Simulation summary

Zn$_{8}$InGa$_{15}$O$_{32}$ (R$\bar{3}$m, No. 166); r2SCANh; magnetic moment: 0.00 Bohr magnetons per atom
Sc$_{3}$RhO$_{6}$ (Ia$\bar{3}$, No. 206); an optimally tuned hybrid (PBE-based, with a spin-orbit correction); calculated energy difference ΔE$_{g}$ between the smallest direct and fundamental band gaps using the optimally tuned (OT) hybrid: 0.00 eV
MgBeSn$_{2}$P$_{4}$ (I$\bar{4}$, No. 82), copper at an interstitial site; r2SCAN, against HSE06's band edges; position of the defect's donor level below E$_{CBM}$: 0.13 eV; acceptor energy level E$_{A}$ measured from the top of the valence band: 1.74 eV; deepest defect transition level, from the nearer of the VBM and CBM: 0.13 eV
Sc5GeS5 (C2/m); r2SCAN; formation energy: -1.98 eV/atom
CeIr$_{2}$B (I4$_{1}$/amd, No. 141), (001)-oriented surface; r2SCAN; workfunction: 4.10 eV
GaRuO$_{4}$ (P2/c, No. 13); r2SCAN; formation energy: -1.45 eV/atom
ScVGe (I4/mmm, No. 139), (001)-oriented surface; r2SCAN; workfunction: 2.87 eV
Ni7Pd5 (C2/m); r2SCAN; degree of elongation of the equilibrium particle shape: 1; flatness of the Wulff construction: 1.03; percentage area of the main crystallographic form in the equilibrium habit: 20 %; average surface energy of the equilibrium crystal shape: 1.713 J m⁻²; formation energy of a 5 nm nanoparticle: 0.229 eV/atom; equilibrium morphology sphericity: 0.94
HfCu$_{2}$ (P6/mmm, No. 191), (10$\bar{1}$1)-oriented surface; r2SCAN (remark: on (10−11), O next to Hf, H to Cu and Hf); r2SCAN activation energy for dissociation of adsorbed H$_{2}$O: 0.39 eV; r2SCAN energy of H$_{2}$O fragments coadsorbed on neighboring sites: -2.25 eV; r²SCAN transition state energy for dissociative chemisorption of H$_{2}$O: -0.537 eV
BeCdGe$_{2}$P$_{4}$ (I$\bar{4}$, No. 82); a search for surface states (r2SCAN); calculated band gap narrowing due to unoccupied surface states: 0.00 eV; calculated intrusion of filled surface bands into the bulk gap: 0.06 eV; calculated total in-gap energy width of surface states: 0.06 eV
Mo$_{4}$O$_{11}$ (Pc, No. 7); r2SCAN+U; OH adsorption free energy: 0.31 eV; OER overpotential: 1.55 V; ΔG_O* − ΔG_OH*: 0.73 eV; absolute deviation of ΔG_O − ΔG_OH from 1.6 eV: 0.87 eV
rutile SnO2 (P42/mnm), (110) surface; r2SCAN; E$_{vac}$ − E$_{VBM}$ (semilocal DFT): 8.26 eV; semi-local DFT electron affinity (EA): 6.49 eV; vs measured: SnO2 (P42/mnm): ionisation energy 8.6 eV, electron affinity 4.8 eV
K2(H3PO4)(SeO4) (Pc); HSE06; calculated band-gap energy: 6.42 eV
NaErGeO4 (Pnma), neutral O vacancy, O-rich; HSE06; energy of formation: 3.96 eV
Ba$_{4}$CaSn$_{11}$O$_{16}$ (Pm, No. 6); r2SCANh; magnetic moment: 0.00 Bohr magnetons per atom
ScPt$_{2}$Si (Cmcm, No. 63); r2SCAN+rVV10; calculated band-gap energy: 0.00 eV